Calculated properties

Task: estimate the DFT (PBEsol) result for orthorhombic WMo(001) surface (space group Pmmm, No. 47) (slab thickness = 15.6 Å).
Answer: surface energy 3.33 J m⁻²

Q: What does r2SCAN meta-GGA give for MoSi2-type Au₂Al(001) surface (space group I4/mmm, No. 139) (slab thickness = 17.4 Å)?
A: The surface energy is 1.37 J m⁻².

Q: What does PET-MAD-S 1.6 (machine-learned potential) give for CsCl-type thallium iodide(110) surface (space group Pm3̄m, No. 221) (slab thickness = 8.9 Å)?
A: The surface energy is 0.16 J m⁻².

Q: What does r2SCAN meta-GGA give for orthorhombic Ag₂CuSn(100) surface (space group Pmn2₁, No. 31) (slab thickness = 7.1 Å) (remark: doubtful: it includes the strain energy of another functional's geometry)?
A: The surface energy is 0.78 J m⁻².